Computed values

r²SCAN+rVV10 gives the band of the C-H stretch of CH bonded to C and Si (2 modes per cell) at the reacting site after the step C2H2(g) → C2H2* (at the two atoms of one dimer (bare Si and bare Si)) on otherwise H-covered 3C-SiC(001)-2×1 (cell area 1.5 nm²) (remark: not checked against measurements; the product may have lower forms) a per-cell infrared absorption intensity for light polarized normal to the surface of 21 km/mol.
optB88-vdW//r²SCAN+rVV10 predicts that an inhibitor layer of pyridine (bound by pyridine → C5H4N* + ½ H2) on clean Mo(110) (1.54 nm² supercell) (remark: r2SCAN+rVV10 missed its lab check on layers' densities and losses) has a θ_sat, until sites run out or further molecules gain over 2.0 eV less than the first of 4.6 molecules per nm².